Within r²SCAN, hafnium substituting for indium together with added hydrogen near the amorphous HfO₂/amorphous In₂O₃ interface (3.0 Å into the a-In₂O₃ from interface 1) (remark: one site in one model; the glass itself may hold the carrier; includes a wider rearrangement of the stack; the same calculation in HSE06 missed its lab check) is found to have a Fermi level above the amorphous In₂O₃ VBM at which charge states +4 and +2 have equal formation energy of 0.20 eV.